{"formula": "Al-terminated LiAlO2(101) (γ-LiAlO2 type)–Ba(110) interface", "xc": "r²SCAN+rVV10 with HSE06 band edges", "n-type Schottky barrier height [eV]": 2.36}
{"formula": "tetragonal YSi2(101)/triclinic HfZrO4(110) [baddeleyite (110)] Schottky contact", "xc": "r²SCAN+rVV10 with HSE06 band edges", "remark": "this method failed a lab check: a barrier's change between two metals on one substrate", "n-type Schottky barrier height [eV]": 1.11, "p-type Schottky barrier height [eV]": 4.25}
{"formula": "hexagonal C(0001)/rhombohedral ZnPtF6(12-32) Schottky contact", "xc": "r²SCAN+rVV10 with HSE06 band edges", "remark": "this method failed a lab check: a barrier's change between two metals on one substrate", "n-type Schottky barrier height [eV]": 0.612, "p-type Schottky barrier height [eV]": 3.66}
{"formula": "α-Pt2Si(100)/hexagonal ZnS(10-10) Schottky contact", "xc": "r²SCAN+rVV10 with HSE06 band edges", "remark": "this method failed a lab check: a barrier's change between two metals on one substrate", "n-type Schottky barrier height [eV]": 1.60, "p-type Schottky barrier height [eV]": 1.84}
{"formula": "cubic MgAg(100)/trigonal SrGeTeO6(11-22) Schottky contact", "xc": "r²SCAN+rVV10 with HSE06 band edges", "remark": "this method failed a lab check: a barrier's change between two metals on one substrate", "n-type Schottky barrier height [eV]": 0.414, "p-type Schottky barrier height [eV]": 4.83}
{"formula": "rhombohedral Ni3S2(01-12)/cubic SrN2O6(110) Schottky contact, fit 2", "xc": "r²SCAN+rVV10 with HSE06 band edges", "remark": "this method failed a lab check: a barrier's change between two metals on one substrate", "n-type Schottky barrier height [eV]": 0.851, "p-type Schottky barrier height [eV]": 4.93}
{"formula": "tetragonal Nb3Si2(100)/antiperovskite K3OI(100) Schottky contact", "xc": "r²SCAN+rVV10 with HSE06 band edges", "remark": "this method failed a lab check: a barrier's change between two metals on one substrate", "n-type Schottky barrier height [eV]": 0.245, "p-type Schottky barrier height [eV]": 2.11}
{"formula": "HfO2(111) (baddeleyite structure)–Ta(110) interface", "xc": "r²SCAN+rVV10 with HSE06 band edges", "n-type Schottky barrier height [eV]": 1.51}
{"formula": "orthorhombic NbB(010)/tetragonal MgF2(100) Schottky contact", "xc": "r²SCAN+rVV10 with HSE06 band edges", "remark": "this method failed a lab check: a barrier's change between two metals on one substrate", "n-type Schottky barrier height [eV]": 2.29, "p-type Schottky barrier height [eV]": 7.34}
{"formula": "PtSi on CdS(10-10)", "xc": "r²SCAN with HSE06 band edges", "remark": "this method failed a lab check: a barrier's change between two contacts on one III–V crystal; this method failed a lab check: a barrier's change between two nitrides or other such compounds on Si or Ge", "n-type Schottky barrier height [eV]": 0.331, "p-type Schottky barrier height [eV]": 1.83}
{"formula": "hexagonal V2AlC(0001)/cubic BN(110) Schottky contact", "xc": "r²SCAN+rVV10 with HSE06 band edges", "remark": "this method failed a lab check: a barrier's change between two metals on one substrate", "n-type Schottky barrier height [eV]": 3.17, "p-type Schottky barrier height [eV]": 2.62}
{"formula": "a-Si0.8Y0.2O1.9 gate dielectric on GaN", "xc": "r²SCAN with hybrid band edges", "remark": "a learned potential made the glass; this method failed a lab check: barrier for electrons", "electron tunneling barrier [eV]": 3.50}
{"formula": "α-Al(110)/tetragonal LaCuOSe(102) Schottky contact, fit 3", "xc": "r²SCAN+rVV10 with HSE06 band edges", "remark": "this method failed a lab check: a barrier's change between two metals on one substrate", "n-type Schottky barrier height [eV]": 1.24, "p-type Schottky barrier height [eV]": 1.38}
{"formula": "tetragonal TaO2(100)/rhombohedral Al2O3(0001) Schottky contact", "xc": "r²SCAN+rVV10 with HSE06 band edges", "remark": "this method failed a lab check: a barrier's change between two metals on one substrate", "n-type Schottky barrier height [eV]": 5.82, "p-type Schottky barrier height [eV]": 2.38}
{"formula": "Pm-3m HoRh(110) on Pmn21 AgCd2GaS4(100), fit 2", "xc": "r²SCAN+rVV10 with HSE06 band edges", "remark": "this method failed a lab check: a barrier's change between two metals on one substrate; 4f levels left out", "n-type Schottky barrier height [eV]": 0.00235, "p-type Schottky barrier height [eV]": 2.22}
{"formula": "Cmcm TiSi2(001) on P63mc BeO(10-10)", "xc": "r²SCAN+rVV10 with HSE06 band edges", "remark": "this method failed a lab check: a barrier's change between two metals on one substrate", "n-type Schottky barrier height [eV]": 5.05, "p-type Schottky barrier height [eV]": 4.54}